Simulation summary

r2SCAN+rVV10 run on Hg3SiS2F6 (P-3m1) finished: calculated E_gap = 3.40 eV